Simulation summary

At the HSE06 on r²SCAN geometries level, an O atom (bonded to 1 In, 1 Ga and 1 Zn; to 1 In, 1 Ga and 2 Zn without the defect; 2.19 Å from the defect) at an O vacancy (charge +2; the missing O was bonded to 1 In, 1 Ga and 1 Zn; nearest metals Zn at 2.0 Å, Ga at 2.3 Å, In at 2.5 Å, Ga at 3.1 Å and Ga at 3.3 Å) in amorphous InGaZnO4 (remark: such values missed their lab check; a learned potential made the glass) shows a quadrupole coupling C_Q of ¹⁷O of 4.28 MHz.